DFT results

With the study of adsorption in BEEF-vdW (on RPBE's structures), we obtain for a (1 3 1) slab of ZrIr (Cmcm) a spread of the adsorption energy of O over BEEF-vdW's ensemble of 0.28 eV.
With the study of adsorption in BEEF-vdW (on RPBE's structures), we obtain for the (11-21) surface of C40 NbSi2 (P6222) a spread of the adsorption energy of O over BEEF-vdW's ensemble of 0.23 eV.
Calculations on a (3 1 1) slab of cubic Laves phase YIr2 with the study of adsorption in BEEF-vdW (on RPBE's structures) yield a spread of the adsorption energy of O over BEEF-vdW's ensemble of 0.35 eV, a spread of the adsorption energy of CO over BEEF-vdW's ensemble of 0.23 eV and a spread of the adsorption energy of O less that of CO over BEEF-vdW's ensemble of 0.48 eV.
Calculations on a (0001) slab of Ta4AlC3 MAX phase (slab: large) with the study of adsorption in BEEF-vdW (on RPBE's structures) yield a spread of the adsorption energy of O over BEEF-vdW's ensemble of 0.44 eV.
With the study of adsorption in BEEF-vdW (on RPBE's structures), we obtain for the (010) surface of ZrRh (Cmcm) a spread of the adsorption energy of O over BEEF-vdW's ensemble of 0.27 eV.
With the study of adsorption in BEEF-vdW (on RPBE's structures), we obtain for a (0 1 0) slab of Sc5Zr4N10 (C2/m) a spread of the adsorption energy of O over BEEF-vdW's ensemble of 0.42 eV.
Calculations on a (1 1 0) slab of ScRh2Sb (Fm-3m) (slab: large) with the study of adsorption in BEEF-vdW (on RPBE's structures) yield a spread of the adsorption energy of O over BEEF-vdW's ensemble of 0.37 eV.
Calculations on the (111) surface of TaMoB2 (Amm2) with the study of adsorption in BEEF-vdW (on RPBE's structures) yield a spread of the adsorption energy of O over BEEF-vdW's ensemble of 0.19 eV.
Calculations on a (1 1 1) slab of tau-Co20Al3B6 with the study of adsorption in BEEF-vdW (on RPBE's structures) yield a spread of the adsorption energy of O over BEEF-vdW's ensemble of 0.27 eV.
Calculations on a (1 0 0) slab of YTl2 (Cmmm) (slab: large) with the study of adsorption in BEEF-vdW (on RPBE's structures) yield a spread of the adsorption energy of O over BEEF-vdW's ensemble of 0.41 eV.
With the study of adsorption in BEEF-vdW (on RPBE's structures), we obtain for a (2 0 -1) slab of Hf2Sb2H (C2/m) a spread of the adsorption energy of O over BEEF-vdW's ensemble of 0.34 eV.
With the study of adsorption in BEEF-vdW (on RPBE's structures), we obtain for the (210) surface of NbNiSi (Pnma) a spread of the adsorption energy of O over BEEF-vdW's ensemble of 0.24 eV, a spread of the adsorption energy of C over BEEF-vdW's ensemble of 0.19 eV and a spread of the adsorption energy of C less that of O over BEEF-vdW's ensemble of 0.30 eV.
With the study of adsorption in BEEF-vdW (on RPBE's structures), we obtain for the (101) surface of Pt6GaGe (I-42m) a spread of the adsorption energy of O over BEEF-vdW's ensemble of 0.23 eV, a spread of the adsorption energy of CO over BEEF-vdW's ensemble of 0.15 eV and a spread of the adsorption energy of O less that of CO over BEEF-vdW's ensemble of 0.27 eV.
Calculations on the (010) surface of Sc7Sb2Te2 (Imm2) with the study of adsorption in BEEF-vdW (on RPBE's structures) yield a spread of the adsorption energy of O over BEEF-vdW's ensemble of 0.42 eV.
With the study of adsorption in BEEF-vdW (on RPBE's structures), we obtain for a (2 0 1) slab of SrPt3Ge (P4/nmm) a spread of the adsorption energy of O over BEEF-vdW's ensemble of 0.22 eV, a spread of the adsorption energy of CO over BEEF-vdW's ensemble of 0.21 eV and a spread of the adsorption energy of O less that of CO over BEEF-vdW's ensemble of 0.39 eV.
Calculations on a (0 6 1) slab of Mn3Al2B2 (Cmmm) with the study of adsorption in BEEF-vdW (on RPBE's structures) yield a spread of the adsorption energy of O over BEEF-vdW's ensemble of 0.29 eV, a spread of the adsorption energy of OOH over BEEF-vdW's ensemble of 0.31 eV and a spread of the adsorption energy of O less that of OOH over BEEF-vdW's ensemble of 0.34 eV.
Calculations on a (10-10) slab of AlTi3N2 (P6_3/mmc) with the study of adsorption in BEEF-vdW (on RPBE's structures) yield a spread of the adsorption energy of O over BEEF-vdW's ensemble of 0.37 eV.
With the study of adsorption in BEEF-vdW (on RPBE's structures), we obtain for a (11-21) slab of Co6Si2B (P-62m) a spread of the adsorption energy of O over BEEF-vdW's ensemble of 0.21 eV.
With the study of adsorption in BEEF-vdW (on RPBE's structures), we obtain for the (001) surface of Ti4NiAg (P4/mmm) a spread of the adsorption energy of O over BEEF-vdW's ensemble of 0.31 eV.
Calculations on the (10-14) surface of ScTiN2 (R-3m) with the study of adsorption in BEEF-vdW (on RPBE's structures) yield a spread of the adsorption energy of O over BEEF-vdW's ensemble of 0.42 eV.
Calculations on a (0001) slab of PrOs2 (P6_3/mmc) with the study of adsorption in BEEF-vdW (on RPBE's structures) yield a spread of the adsorption energy of O over BEEF-vdW's ensemble of 0.28 eV, a spread of the adsorption energy of N over BEEF-vdW's ensemble of 0.22 eV and a spread of the adsorption energy of N less that of O over BEEF-vdW's ensemble of 0.11 eV.
Calculations on a (1 0 3) slab of Hf5Pt (P4/mmm) (slab: large) with the study of adsorption in BEEF-vdW (on RPBE's structures) yield a spread of the adsorption energy of O over BEEF-vdW's ensemble of 0.24 eV.
Calculations on a (1 0 0) slab of ordered Zr0.25Ti0.75N (Pm-3m) with the study of adsorption in BEEF-vdW (on RPBE's structures) yield a spread of the adsorption energy of O over BEEF-vdW's ensemble of 0.37 eV.
Calculations on a (0 0 1) slab of Mn3Fe4 (I4/mmm) with the study of adsorption in BEEF-vdW (on RPBE's structures) yield a spread of the adsorption energy of O over BEEF-vdW's ensemble of 0.25 eV.
Calculations on a (0 1 0) slab of Hf3PbN (Cmcm) with the study of adsorption in BEEF-vdW (on RPBE's structures) yield a spread of the adsorption energy of O over BEEF-vdW's ensemble of 0.34 eV.
Calculations on the (11-20) surface of MnCo3Ge2 (P-3m1) (slab: large) with the study of adsorption in BEEF-vdW (on RPBE's structures) yield a spread of the adsorption energy of O over BEEF-vdW's ensemble of 0.21 eV.
With the study of adsorption in BEEF-vdW (on RPBE's structures), we obtain for a (1 1 1) slab of TiW (Cmmm) a spread of the adsorption energy of O over BEEF-vdW's ensemble of 0.24 eV, a spread of the adsorption energy of N over BEEF-vdW's ensemble of 0.32 eV and a spread of the adsorption energy of N less that of O over BEEF-vdW's ensemble of 0.40 eV.
With the study of adsorption in BEEF-vdW (on RPBE's structures), we obtain for a (1 0 0) slab of CaNiSi (P2_1/c) a spread of the adsorption energy of O over BEEF-vdW's ensemble of 0.40 eV, a spread of the adsorption energy of C over BEEF-vdW's ensemble of 0.10 eV and a spread of the adsorption energy of C less that of O over BEEF-vdW's ensemble of 0.47 eV.
With the study of adsorption in BEEF-vdW (on RPBE's structures), we obtain for a (1 1 2) slab of Fe2Co5 (C2/m) a spread of the adsorption energy of O over BEEF-vdW's ensemble of 0.22 eV.
Calculations on a (0 0 1) slab of Pt5S4 (P2_1/c) with the study of adsorption in BEEF-vdW (on RPBE's structures) yield a spread of the adsorption energy of O over BEEF-vdW's ensemble of 0.04 eV, a spread of the adsorption energy of OOH over BEEF-vdW's ensemble of 0.29 eV and a spread of the adsorption energy of O less that of OOH over BEEF-vdW's ensemble of 0.29 eV.
With the study of adsorption in BEEF-vdW (on RPBE's structures), we obtain for a (0 1 0) slab of TaPd12In3 (Cmmm) (slab: large) a spread of the adsorption energy of O over BEEF-vdW's ensemble of 0.25 eV.
With the study of adsorption in BEEF-vdW (on RPBE's structures), we obtain for a (1 1 2) slab of TaGa3 (I4/mmm) a spread of the adsorption energy of O over BEEF-vdW's ensemble of 0.23 eV.